compound  system  method  remark  result
methylated amorphous SiO2 (a model of SiOCH), with 2.8 Si-CH3 and 1.4 OH per nm²  TiBr4 adsorbed on a full inhibitor layer of (dimethylamino)trimethylsilane (bound by SiMe3(NMe2) + H* → SiC3H9* + C2H7N; 0.7 per nm²), 1.45 nm² cell  transition-state theory on HSE06-D3(BJ)//r2SCAN+rVV10  not checked against measurements; one patch of a glass that a learned potential made; the slab may have a lower form; with estimated vibrations  base-10 logarithm of the rate constant for desorption of the intact molecule in s⁻¹ at 250 °C 10.9; base-10 logarithm of the rate constant for desorption of the intact molecule in s⁻¹ at 400 °C 12.2; base-10 logarithm of the rate constant for desorption of the intact molecule in s⁻¹ at 550 °C 13.1
clean Ru(0001) surface  (cyclopentadienyl)tris(dimethylamido)hafnium adsorbed on a full inhibitor layer of thiophene (bound by thiophene → C4H4S*; 2.5 per nm²), less one molecule per cell,, slab cell with a surface area of 1.57 nm²  transition-state theory on rev-vdW-DF2//r2SCAN+rVV10  not checked against measurements; with estimated vibrations  base-10 logarithm of the rate constant for desorption of the intact molecule in s⁻¹ at 150 °C 11.0
clean W(110) surface  tetrakis(dimethylamido)molybdenum adsorbed on a full inhibitor layer of (dimethylamino)trimethylsilane (bound by SiMe3(NMe2) → SiC5H14N* + ½ H2; 2.0 per nm²), slab cell with a surface area of 1.48 nm²  transition-state theory on r2SCAN+rVV10  not checked against measurements; with estimated vibrations  base-10 logarithm of the rate constant for desorption of the intact molecule in s⁻¹ at 150 °C 12.9